First-principles data

Q: What does RPBE//r²SCAN+rVV10 give for the reaction Hf* + 4 Cl* + 2 SMe2(g) → Hf vacancy + HfCl4(SMe2)2(g) at a top Hf atom (originally bonded to 4 O and 3 Cl) on chlorinated monoclinic HfO2(-111), with 9.2 Cl per nm² (1.31 nm² cell) (remark: not checked against measurements; includes the strain of a crowded layer; may include a rearrangement of the surface)?
A: The overall energy of reaction per atom etched is -2.93 eV.